a single Cu adatom on Cu(111) with Pb in a quarter of its top layer by transition-state theory on RPBE with r2SCAN+rVV10's prefactor (remark: not checked against measurements; the added element's arrangement is assumed; the prefactor is assumed, and may be tenfold off) → rate per path of the adatom exchange mechanism with a surface-layer atom at 25 °C 0.28 s⁻¹, rate per path of the adatom exchange mechanism with a surface-layer atom at 100 °C 110 s⁻¹, rate per path of the adatom exchange mechanism with a surface-layer atom at 250 °C 100000 s⁻¹, rate per path of the adatom exchange mechanism with a surface-layer atom at 400 °C 4.6e+06 s⁻¹
single Rh adatom on the Mo(100) surface by transition-state theory on RPBE with PBEsol's prefactor (remark: the same calculation in r2SCAN+rVV10 missed its lab check on barriers; probably depends on the cell's size; the prefactor is assumed, and may be tenfold off) → rate per path of the adatom exchange mechanism with a surface-layer atom at 25 °C 8.3e-05 s⁻¹, rate per path of the adatom exchange mechanism with a surface-layer atom at 100 °C 0.17 s⁻¹, rate per path of the adatom exchange mechanism with a surface-layer atom at 250 °C 990 s⁻¹, rate per path of the adatom exchange mechanism with a surface-layer atom at 400 °C 120000 s⁻¹
single Cu adatom on W(110) with Pd in a quarter of its top layer by transition-state theory on PBEsol with r2SCAN+rVV10's prefactor (remark: not checked against measurements; the added element's arrangement is assumed; the prefactor is assumed, and may be tenfold off) → rate per path of the adatom exchange mechanism with a surface-layer atom at 25 °C 20 s⁻¹, rate per path of the adatom exchange mechanism with a surface-layer atom at 100 °C 3200 s⁻¹, rate per path of the adatom exchange mechanism with a surface-layer atom at 250 °C 1e+06 s⁻¹, rate per path of the adatom exchange mechanism with a surface-layer atom at 400 °C 2.6e+07 s⁻¹
single Pt adatom on the Rh(100) surface by transition-state theory on RPBE with r2SCAN+rVV10's prefactor (remark: the same calculation in r2SCAN+rVV10 missed its lab check on barriers; the prefactor is assumed, and may be tenfold off) → rate per path of the adatom exchange mechanism with a surface-layer atom at 25 °C 2.5e-06 s⁻¹, rate per path of the adatom exchange mechanism with a surface-layer atom at 100 °C 0.010 s⁻¹, rate per path of the adatom exchange mechanism with a surface-layer atom at 250 °C 130 s⁻¹, rate per path of the adatom exchange mechanism with a surface-layer atom at 400 °C 24000 s⁻¹
single Ru adatom on Ta(110) with Pd in a quarter of its top layer by transition-state theory on PBEsol with r2SCAN+rVV10's prefactor (remark: not checked against measurements; the added element's arrangement is assumed; the prefactor is assumed, and may be tenfold off) → rate per path of the adatom exchange mechanism with a surface-layer atom at 25 °C 0.0011 s⁻¹, rate per path of the adatom exchange mechanism with a surface-layer atom at 100 °C 1.3 s⁻¹, rate per path of the adatom exchange mechanism with a surface-layer atom at 250 °C 4300 s⁻¹, rate per path of the adatom exchange mechanism with a surface-layer atom at 400 °C 380000 s⁻¹
a single Ir adatom on fcc Co(100) by transition-state theory on r2SCAN+rVV10 with RPBE's prefactor (remark: this method missed its lab check on barriers; probably depends on the cell's size; the prefactor is assumed, and may be tenfold off) → rate per path of the adatom exchange mechanism with a surface-layer atom at 25 °C 6.6e-19 s⁻¹, rate per path of the adatom exchange mechanism with a surface-layer atom at 100 °C 9.1e-13 s⁻¹, rate per path of the adatom exchange mechanism with a surface-layer atom at 250 °C 8.9e-06 s⁻¹, rate per path of the adatom exchange mechanism with a surface-layer atom at 400 °C 0.067 s⁻¹
Ir self-adatom on Ir(111) with 25 at.% Pd in the outermost layer by transition-state theory on RPBE with r2SCAN+rVV10's prefactor (remark: not checked against measurements; the added element's arrangement is assumed; the prefactor is assumed, and may be tenfold off) → rate per path of the adatom exchange mechanism with a surface-layer atom at 25 °C 3.6e-10 s⁻¹, rate per path of the adatom exchange mechanism with a surface-layer atom at 100 °C 9.3e-06 s⁻¹, rate per path of the adatom exchange mechanism with a surface-layer atom at 250 °C 0.99 s⁻¹, rate per path of the adatom exchange mechanism with a surface-layer atom at 400 °C 600 s⁻¹
a single Mo adatom on Ru(0001) with Pb in a quarter of its top layer by transition-state theory on r2SCAN+rVV10 with PBEsol's prefactor (remark: not checked against measurements; the adatom is metastable, as it's lower once it enters or rearranges the surface; the program warned about an electronic state; the slab's magnetism may be an artefact; the added element's arrangement is assumed; the prefactor is assumed, and may be tenfold off) → rate per path of the adatom exchange mechanism with a surface-layer atom at 25 °C 4.5e-14 s⁻¹, rate per path of the adatom exchange mechanism with a surface-layer atom at 100 °C 7.4e-09 s⁻¹, rate per path of the adatom exchange mechanism with a surface-layer atom at 250 °C 0.0065 s⁻¹, rate per path of the adatom exchange mechanism with a surface-layer atom at 400 °C 13 s⁻¹